Simulation summary

According to PBEsol, Co2RhNi3Mg6 in Immm (+1% biaxial strain in the (001) plane) has a calculated band gap Eg of 0.0 eV.
At the GAM level, Al7As4P3 in R3m (same cell size and shape as Ga7P3As4) shows a calculated band gap Eg of 1.7 eV.